Computed values

Crystal & Space group & Case & Functional & Result & expt. \\
\hline
Al₃In₄P₃As₄ & R3m & - & GGA-PBEsol & energy of formation -0.30 eV per atom & - \\
fluorite-type lanthanum dihydride & Fm-3m & +1.5% uniaxial strain parallel to [001] & GGA-PBE & lowest optical phonon at the zone centre (negative if imaginary) 779.4 cm⁻¹ & - \\
In5GaP5Sb & P3m1 & - & PET-MAD-S 1.6 (machine-learned potential) & shear modulus (Hill average) 28.58 GPa; Young's modulus (Hill average) 74.26 GPa; elastic constant C11 98.92 GPa; elastic constant C12 44.87 GPa; elastic constant C13 34.68 GPa; elastic constant C33 129.5 GPa & - \\
strontium selenogallate & Cccm & biaxially strained by +2.4% in the (010) plane & GLLB-SC & hole mass (harmonic mean over directions) 0.774 m_e & - \\
ordered W₀.₅Mo₀.₅N & Pmm2 & - & PET-OMAD-S (machine-learned potential) & bulk modulus 342 GPa & - \\
ordered Ta₂.₅Nb₀.₅Sb & P-4m2 & biaxially strained by -1% in the (001) plane & r²SCAN & strain normal to the (001) plane 0.584 % & - \\
thortveitite-type manganese pyrophosphate & C2/m & biaxially strained by -1% in the (100) plane & HSE & theoretical band gap 4.53 eV & - \\
rutile-type nickel fluoride & - & biaxially strained by +0.8% in the (001) plane & PBE+U & theoretical smallest direct gap 4.638 eV & unstrained NiF2 (P42/mnm): band gap = 9.0 eV \\